DFT results

formula & symmetry & system & method & remark & result \\
\hline
amorphous InGaZnO₄ & - & Zn atom (bonded to 4 O; 2.86 Å from the defect) at an O vacancy holding one H (charge -1; as H on metal; the missing O was bonded to 3 In and 1 Zn; nearest metals In at 2.1 Å, Zn at 2.3 Å, In at 2.5 Å, In at 2.8 Å and Ga at 3.0 Å) & LAK on r²SCAN geometries & such values missed their lab check; a learned potential made the glass; it may ionize in a larger cell; metals trap two of the electrons, and in HSE06 such forms are almost never as stable as charge +1; includes a lasting rearrangement of the glass & ⁶⁷Zn C_Q 18.5 MHz \\
CuAl2 & I4/mcm & Ar migration by the interstitial mechanism, at the highest saddle for diffusion along [001], Ar next to 8 Al, host Al displaced off the lattice sites & r2SCAN meta-GGA & - & Bader charge on Ar -0.38 e; Ar Bader volume 17.1 Å^3 \\
clean copper (100) surface & - & ordered monolayer of the thiol C12H10S (R-SH → RS* + ½ H2, R = biphenyl-4-yl), 4.51 molecules per nm², 2 per cell & rev-vdW-DF2 & not checked against measurements; without the metal adatoms that real thiolates bind & monolayer formation energy per molecule from the uncoated substrate and the vapor (negative values favorable) -2.13 eV; ΔE_rxn per unit area (vs uncoated surface + gas, negative if exothermic) -9.6 eV/nm² \\
MoOCp adsorbed on Mo(321) & - & - & r²SCAN+rVV10//rev-vdW-DF2 & the same calculation in rev-vdW-DF2 missed its lab check & E_form using solid Mo and CH₄, H₂O and H₂ gases as references 2.38 eV \\
O-precovered Ru(0001) (0.25 ML, hcp sites, 2×2) & - & C atom (in C14H17Ru; bonded to H, 2 C and Ru; one of 7 alike) of the adsorbed product of the step Ru(EtCp)2 → C14H17Ru* + H* (Ru(EtCp)2 dissociates at a C-H bond of an ethyl's CH3), coverage 0.99 per nm² & r²SCAN ΔSCF on r²SCAN+rVV10 geometries & not checked against measurements; the product may have lower forms & C 1s chemical shift ΔEb against C with H, 2 C and Ru neighbours (the heavy ones at 1.43, 1.43 and 2.18 Å) in Ru(EtCp)2 vapour, corrected by adding the work function of the adsorbate-free substrate -0.21 eV; initial-state part of the C 1s shift (relative to C bonded to H, 2 C and Ru in gaseous Ru(EtCp)2, 1.43, 1.43 and 2.18 Å from its heavy neighbours, after adding the adsorbate-free surface's work function) 1.43 eV; final-state (screening) part of the C 1s shift (relative to C bonded to H, 2 C and Ru in gaseous Ru(EtCp)2, 1.43, 1.43 and 2.18 Å from its heavy neighbours, after adding the adsorbate-free surface's work function) -1.64 eV \\
aminated monoclinic HfO2(001), with 3.8 bridging NH2 and 3.8 bridging OH per nm² & - & reaction aniline → NHPh* + H* (by N-H scission), 1.06 nm² cell, gas at 10 Pa & transition-state theory on optB88-vdW//r²SCAN+rVV10 & r2SCAN+rVV10 missed its lab check on sticking probabilities; the product can fall back, so it assumes a further step that takes 1 s; the slab has a lower form; with estimated vibrations & lg(r_net / s⁻¹) per site, competing pathways excluded, T = 150 °C -7.9; lg(r_net / s⁻¹) per site, competing pathways excluded, T = 250 °C -9.1; lg(r_net / s⁻¹) per site, competing pathways excluded, T = 350 °C -9.8; lg(r_net / s⁻¹) per site, competing pathways excluded, T = 450 °C -10.3 \\
isolated neutral Al–Sr diatomic system & - & lowest electronic state found, spin-unrestricted & scalar-relativistic LDA & unlike r2SCAN's & net number of unpaired spins at a separation of 0.35 Å 1; net number of unpaired spins at a separation of 0.8 Å 1; net number of unpaired spins at a separation of 2.8 Å 1 \\
the aqueous cleavage of the Si-N bond of Si(OH)3-NHSiF3 (a cluster model of silicon nitride) by H3PO4 & - & 3 further explicit waters, etchant at 1 mol/L, associative path & PBE0-D3(BJ)/SMD//B3LYP-D4 & this method missed its lab check & ΔG(INT3, adduct) vs. separated reactants at 25 °C 58.0 kJ mol⁻¹; Gibbs energy of the fourth transition state relative to the separated reactants (Si-N breaks and 2 H transfers, 25 °C) 59.3 kJ/mol; free energy of the product complex with respect to the isolated reactants at 25 °C -14.9 kJ mol⁻¹ \\
Si(100)(2×1) with H–Si–Si–H dimers after taking up 0.8 × 10¹⁴ HCl/cm² & - & recoil ejection of Cl from the surface, kick along the outward normal to the Cl atom, which has 1 Cl-Si bond to the surface and is outermost, 1.18 nm² cell at 0 K, one trajectory after a recoil of 5.014 eV & r²SCAN molecular dynamics & - & potential energy change at 10.17 fs 0.86 eV; potential energy change at 22.44 fs 2.00 eV; potential energy change at 35.64 fs 2.88 eV; potential energy change at 53.24 fs 3.65 eV; potential energy change at 77.44 fs 4.00 eV \\
α-Al₂O₃ & - & point defect Ge_Al, charge -3, Ge relaxed off the site, no free-carrier scattering, averaged over directions & PBEsol (partly with r²SCAN force constants) + T-matrix and Boltzmann transport & the same calculation in r2SCAN missed its lab check on dopants that give free carriers; the defect's scattering is probably a little low; may not be converged in the phonon mesh & defect concentration giving ΔκL/κL,0 = −10% at 300 K 1e+19 per cm³; defect concentration giving ΔκL/κL,0 = −50% at 300 K 1.5e+20 per cm³ \\
amorphous oxide with a metal composition of In:Ga:Zn = 1:4:1 & - & O atom (neighbours Ga at 1.84 Å (which has 5 O), Zn at 1.99 Å (4 O), In at 2.20 Å (6 O), In at 2.52 Å (6 O); 3.57 Å from the defect) at interstitial H (charge -1; as H on metal; nearest metals Ga at 1.6 Å, Ga at 2.2 Å, Ga at 3.2 Å, Ga at 3.3 Å and In at 3.4 Å) & LAK ΔSCF on r²SCAN geometries & not checked against measurements; a learned potential made the glass; usually not the lowest form at this charge; includes a lasting rearrangement of the glass; without the cell's charged background, about 0.2 eV higher per unit of positive charge & oxygen 1s core-level binding energy minus its mean value in the film without defects -0.51 eV \\
thermal ALD of Rh on Rh(111) from Rh(Me-amd)(CO)2, then O2, then CH3OH & - & doses: 10 Pa for 2 s then 100 Pa for 10 s then 100 Pa for 10 s, with 5 s purges, Me-amd: N,N'-dimethylacetamidinate & a mean-field microkinetic model on RPBE//rev-vdW-DF2 (worse than guessing on published processes) & this model missed its lab check; the model has no sink for the precursor's carbon, so any that stays limits growth; no sign that the precursor is stable; the window has gaps; near this end, the outcome rests on a by-product's vapour pressure, which is very unsure; near this end, growth that counts as self-limited may still rise with the dose & atomic layer deposition window, upper temperature (scanned 50–400 °C) 325 °C \\
gaseous NCl3 & - & name: nitrogen trichloride & ωB97X-D3(BJ) & - & N–Cl distance (center to ligand) 1.735 Å; angle Cl-N-Cl 108 deg \\
hydroxylated α-cristobalite SiO₂(101) (single silanols, 4.9 OH/nm²) & - & surface O atom (bonded to Si, and to Hf of the adsorbate; 0.3 Å below the adsorbate-free surface's top heavy atom) beside the adsorbed product of the step O-HfBr3* + H2O → O-HfBr2(OH)* + HBr (earlier: HfBr4 binds at O-H and loses Br as HBr), coverage 0.61 per nm² & r²SCAN+rVV10 & the product may have lower forms & d(O–Si) 1.61 Å; length of the O-Hf bond to the adsorbed species 1.93 Å \\
SiH₂I* → SiH₂* + I* on the Si-terminated CoSi₂(111) surface & - & - & r²SCAN+rVV10//rev-vdW-DF2 & the same calculation in rev-vdW-DF2 missed its lab check; the top lies below the separated reactants or products & transition-state energy relative to the adsorbed reactant -0.08 eV \\
Ag(001)/P4mm-KNbO₃(001)/Ag(001) junction in short circuit & - & 16 cation planes thick, ending in NbO2 below and KO above, fcc Ag strained to fit the film, abrupt single-domain model, polarized toward the top interface, at the interface that the polarization points toward & r²SCAN+rVV10 & not checked against measurements & number of contacts per unit area between film K and electrode Ag atoms 31.7 per nm²; shortest K(film)–Ag(electrode) distance 3.07 Å; avg. contact length, film K to electrode Ag 3.77 Å \\